| Formula | Symmetry | Case | Functional | Remark | Result | lab value |
|---|---|---|---|---|---|---|
| TiTaPt2Al4 | #25 | neutral antisite tantalum on the aluminum sublattice (site 2 of 4), 32-atom supercell, referenced to the pure elements | PET-OMAD-S (machine-learned potential) | - | formation energy 0.2 eV | - |
| PtAu3B4 | #21 | - | DFT-r2SCAN | - | theoretical energy band gap 0.0 eV | - |
| Cs2TiF4Cl2 | C2/m | (010) surface, 10.3 Å film | DFT-HSE06 | - | CBM depth below vacuum 3.4 eV | - |
| Ba2ScZrO6 | #225 | zirconium-site molybdenum, substitution level 1/4 | DFT-HSE06 | doubtful | density of states within about 0.4 eV of the Fermi energy 0.190 states/eV per atom | - |
| CdS | P42/mnm | - | DFT-r2SCAN | - | ΔE_f -0.8 eV atom⁻¹ | CdS (P63mc): formation enthalpy = -37.6 kcal/mol (298 K) |
| Mg2Cd2S3Se(010) | #8 | 8.2 Å thick film | DFT (LDA) | - | theoretical energy band gap 2.1 eV | - |
| baddeleyite-type TaNO(110) | - | 10.5 Å thick film | DFT (LDA) | - | theoretical energy band gap 1.7 eV | bulk TaNO (P21/c): band gap = 2.5 eV (approximate value) |
| InBiS | #12 | 2D slab, 5-layer | rVV10 | - | E_vac − E_VBM 4.8 eV | - |
| MoCr4Pt | #216 | chromium-site iron, substitution level 1/16 | DFT (LDA) | doubtful: it includes the strain energy of another functional's geometry | substitution energy E_sub -0.3 eV | - |
| Ti4Pt4GeSi3 | #160 | neutral antisite platinum on the titanium sublattice (site 1 of 4), 36-atom supercell, referenced to the pure elements | DFT-r2SCAN | - | formation energy 4.3 eV | - |
| Ga5P2As2Sb | C2 | (100) surface, 17.9 Å film | DFT-PBEsol | - | surface energy σ 1.0 J m-2 | - |
| β-Ge3N4 | #176 | germanium-site tantalum, substitution level 1/12 | DFT-r2SCAN | - | substitution energy E_sub -0.5 eV | - |
| Y3Sc7(010) | #12 | 9.4 Å thick film | BEEF-vdW | - | electron work function 3.0 eV | - |
| MgAg8Sn2 | #12 | - | DFT-PBEsol | without LO-TO splitting | top zone-centre optical mode 223 cm^-1 | - |
| GeBiTe3 | #162 | - | r²SCAN+D3(BJ) | - | cell parameter a 7.358 Å; unit-cell parameter c 7.280 Å; mass density 6.464 g/cc; nearest-neighbor distance averaged over all atoms 2.669 Å; mean interlayer distance 7.280 Å | - |
| YSc2Hf3C5N | P1 | - | DFT-r2SCAN | - | mean C–neighbor distance (6 nearest neighbors) 2.355 Å | - |